Calculated properties

(0001) face of ruthenium with 25% of its hcp hollows filled by oxygen in a 2×2 superstructure, C atom (in C5H5; bonded to H and 2 C, and to Ru of the surface; C-C 1.43 to 1.47 Å, C-surface Ru 2.24 Å; one of 3 alike) of the adsorbed product of the step RuCp2 → Ru(C5H5)* + C5H5*, coverage 0.99 per nm² / RPBE ΔSCF on r2SCAN+rVV10 geometries (remark: not checked against measurements; the product may have lower forms) / core-level C 1s binding-energy shift (relative to C bonded to H, 2 C and Ru in gaseous RuCp2, after adding the adsorbate-free surface's work function) -0.99 eV
the intermediate in the aqueous cleavage of the Si-C bond of Si(OH)3-CH2NH2 (a cluster model of a low-k film, as made or after a plasma) by F⁻, 3 further explicit waters, etchant at 1 mol/L, associative path; at this point: adduct / ωB97M-V/SMD//B3LYP-D4 / Si-C Wiberg bond order (bond to the leaving group) 0.60 / intrinsic atomic orbital charge on the central Si 1.78 e / intrinsic atomic orbital charge on the leaving C -0.58 e / Si-F Wiberg bond order (new bond) 0.42
P_ad on free-standing ML phosphorene / rev-vdW-DF2 (remark: not checked against measurements) / binding energy of the free neutral atom to the sheet (positive if bound) 2.16 eV
dissociation of adsorbed AlHBr into adsorbed AlBr and H on W(110) / harmonic transition-state theory on rev-vdW-DF2 (remark: this method missed its lab check on barriers) / log10 of the forward rate constant in s⁻¹ (200 °C) 10.8 / log10 of the forward rate constant in s⁻¹ (300 °C) 11.2 / log10 of the forward rate constant in s⁻¹ (400 °C) 11.5 / log10 of the backward rate constant in s⁻¹ (300 °C, per site at unit coverages) 9.8